| Formula | Case | Theory | Remark | ⁷¹Ga QCC (C_Q) [MHz] |
|---|---|---|---|---|
| InGaZnO4 (amorphous) | Ga atom (bonded to 4 O; 3.42 Å from the defect) at an O vacancy holding one H (charge +1; as H on metal; the missing O was bonded to 1 Ga and 2 Zn; nearest metals Zn at 1.9 Å, Zn at 2.1 Å, Ga at 2.1 Å, Zn at 2.8 Å and In at 3.3 Å) | LAK on r2SCAN geometries | such values missed their lab check; a learned potential made the glass; includes a lasting rearrangement of the glass | -28.8 |